HfBr4 adsorbed on amorphous SiO2 with 2.1 OSiMe3 and 2.1 OH per nm² (coverage 0.69 per nm², intact) was studied in r2SCAN+rVV10 (remark: distant slab atoms move, so it may depend on the cell's size; one small patch, and a learned potential made the glass; the surface is metastable, as it has a lower form), where its deformation energy of the surface equals 0.68 eV, its ΔE_def of the adsorbate equals 1.07 eV, its interaction energy of the strained adsorbate and surface in the distortion/interaction analysis equals -3.15 eV, its dispersion component of the adsorption energy from the nonlocal correlation functional equals -0.67 eV, its change in zero-point energy upon adsorption equals 0.02 eV and its maximum adsorbate vibrational wavenumber (harmonic approximation) equals 242 cm^-1.

Within r2SCAN+rVV10, HBr adsorbed on Si(100)-(2×1), with one H on each dimer atom (coverage 0.85 per nm², intact) is found to have a deformation energy of the surface of 0.01 eV, a ΔE_def of the adsorbate of 0.00 eV, an interaction energy of the strained adsorbate and surface in the distortion/interaction analysis of -0.18 eV, a dispersion component of the adsorption energy from the nonlocal correlation functional of -0.12 eV, a change in zero-point energy upon adsorption of 0.02 eV and a maximum adsorbate vibrational wavenumber (harmonic approximation) of 2455 cm^-1.

Si2H6 adsorbed on the hydroxylated (-111) surface of monoclinic HfO2 carrying 2.3 terminal OH, 2.3 bridging OH and 2.3 H2O per nm² (molecular adsorbate, areal density 0.76 nm⁻²) was studied in r2SCAN+rVV10, where its deformation energy of the surface equals 0.03 eV, its ΔE_def of the adsorbate equals 0.02 eV, its interaction energy of the strained adsorbate and surface in the distortion/interaction analysis equals -0.58 eV and its dispersion component of the adsorption energy from the nonlocal correlation functional equals -0.31 eV.

SiMe3Cl adsorbed on amorphous Al2O3 with 7.2 F per nm² (molecular adsorbate, areal density 0.90 nm⁻²) was studied in r2SCAN+rVV10 (remark: one small patch, and a learned potential made the glass; the surface is metastable, as it has a lower form), where its deformation energy of the surface equals 0.29 eV, its ΔE_def of the adsorbate equals 0.12 eV, its interaction energy of the strained adsorbate and surface in the distortion/interaction analysis equals -1.42 eV and its dispersion component of the adsorption energy from the nonlocal correlation functional equals -0.31 eV.

Within r2SCAN+rVV10, 3-hexyne adsorbed on TiN(111), with a full layer of O in the places of the next N (molecular adsorbate, areal density 0.68 nm⁻²) (remark: an idealized termination; a bond of the surface opens) is found to have a deformation energy of the surface of 1.47 eV, a ΔE_def of the adsorbate of 0.07 eV, an interaction energy of the strained adsorbate and surface in the distortion/interaction analysis of -2.31 eV and a dispersion component of the adsorption energy from the nonlocal correlation functional of -0.35 eV.

NO/hydroxylated anatase TiO2(001), terminal OH density 4.7 nm⁻² (molecular adsorbate, areal density 0.78 nm⁻²) was studied in r2SCAN+rVV10 (remark: the real surface's reconstruction is left out), where its deformation energy of the surface equals 0.08 eV, its ΔE_def of the adsorbate equals 0.00 eV, its interaction energy of the strained adsorbate and surface in the distortion/interaction analysis equals -0.38 eV, its dispersion component of the adsorption energy from the nonlocal correlation functional equals -0.14 eV, its change in zero-point energy upon adsorption equals 0.04 eV and its maximum adsorbate vibrational wavenumber (harmonic approximation) equals 1947 cm^-1.